DFT results

We ran r²SCAN+rVV10 on an ultrathin sheet of TaZrS₄ [P2/m, no. 10] (1 layer) and found that its work function is 5.28 eV.
When the (010) surface of SnSiO4 [Cmmm] (9.7 Å film) is calculated with rev-vdW-DF2, the electron affinity is 5.79 eV.
We ran DFT-PBEsol on Cr substituting for Mo in a sheet of WMoO4 (1 in 6) (remark: doubtful) and found that its substitution energy is 0.62 eV.
We ran MACE-MPA-0+D3(BJ) (machine-learned potential) on an ultrathin sheet of SnSSe [P-3m1, no. 164] (1 layer) and found that its formation energy is -0.38 eV/atom.
When the (110) face of sphalerite-type CdTe (11.4 Å film) is calculated with HSE06@PBE, the calculated smallest direct gap is 2.008 eV. In experiments on bulk CdTe (cubic, F-43m), the band gap is 1.44 eV (direct).
We ran DFT-r2SCAN on WGeSi [I4mm] and found that its density of states within about 0.4 eV of the Fermi level is 0.163 states/eV per atom.
We ran DFT-PBE on CdZn3O4 [Pm] and found that its formation energy is -1.31 eV/atom.
When the (100) face of ordered Ta₀.₂₅Nb₀.₇₅N [Imm2, no. 44] (4.4 Å film) is calculated with PET-MAD-S 1.6 (machine-learned potential), the surface energy is 2.65 J/m2.
When the (110) face of sphalerite-type CdSe (4.4 Å film) is calculated with HSE06@PBE, the ionization potential is 6.29 eV. When CdSe (wurtzite, P63mc) is measured, the ionisation energy is 6.62 eV ((110) face, photothreshold).
We ran HSE06@PBE on the (11-20) surface of LaY2LuO6 [P3m1] (3.7 Å film) and found that its calculated smallest direct gap is 4.416 eV.
When the (10-10) face of PbSnS₂ [R-3m, no. 166] (4.8 Å film) is calculated with DFT-PBE, the mean distance to the nearest neighbour is 2.639 Å, the distance between the film's outermost nuclei is 3.616 Å and the shortest distance between two atoms is 2.583 Å.
We ran SevenNet-0 (machine-learned potential) on Rb₄ClF₃ [Pm-3m, no. 221] and found that its bulk modulus is 19 GPa.
We ran DFT (LDA) on HfZrTi2O8 [I-4] and found that its volume is 10.3 Å³/atom.
When neutral oxygen in an interstitial position in ordered Sn₀.₂Si₀.₈ [Cm, no. 8] (30-atom cell) is calculated with HSE06@PBE, the calculated widest gap near the Fermi level is 1.061 eV and the calculated gap between filled and empty levels is 1.061 eV.
We ran DFT-PBE on In2GaP2Sb [P3m1] and found that its formation energy is -0.13 eV/atom.
When the (111) surface of bcc Fe [Im-3m] (10.5 Å film) is calculated with EAM (force field), the surface energy is 2.00 J/m2. Measurements on Fe (Im-3m) find a mean surface energy of 2.1 J/m² (generally measured just below the melting point).
We ran DFT (LDA) on the (001) face of rock-salt CdO (4.7 Å film) and found that its density of states within about 0.2 eV of the Fermi level is 0.137 states/eV per atom.
We ran DFT-PBEsol on the (010) face of AlB₂N₃ [Cc, no. 9] (12.1 Å film) and found that its ionization potential is 5.35 eV.
When La3Y3Nb2O14 [Pm] is calculated with DFT-PBEsol (remark: doubtful), the electron effective mass is 1.51 m_e.
We ran MACE-MPA-0 (machine-learned potential) on NaTa₂O₆ [Fd-3m, no. 227] and found that its shear modulus (Hill average) is 55.74 GPa, its Young's modulus (Hill average) is 138.0 GPa, its elastic constant C11 is 145.5 GPa, its elastic constant C12 is 58.87 GPa, its elastic constant C44 is 65.99 GPa and its highest zone-centre vibration of the computed cell is 821.5 cm⁻¹.
We ran DFT-PBE on Na₃AgLi₄Se₄ [P-43m, no. 215] and found that its electron effective mass is 0.22 m_e.
We ran DFT-r2SCAN on the (110) face of TaRu₂Al [P4/mmm, no. 123] (8.8 Å film) and found that its density of states within about 0.2 eV of the Fermi level is 0.540 states/eV per atom.
When the (100) face of FeAlF₅ [Immm, no. 71] (5.4 Å film) is calculated with SevenNet-0 (machine-learned potential), the surface energy is 0.64 J/m2.
We ran PET-OMAD-S (machine-learned potential) on the (010) face of Mg₂ZnO₃ [Immm, no. 71] (6.3 Å film) and found that its surface energy is 0.89 J/m2.